- WAs2 (space group C2/m): PBEsol (remark: without LO-TO splitting) top zone-centre optical mode 296 cm-1
- alpha-VIr (space group Cmmm), -1.5% uniaxial strain along [100], other dimensions held: r2SCAN (remark: without LO-TO splitting) top zone-centre optical mode 366 cm-1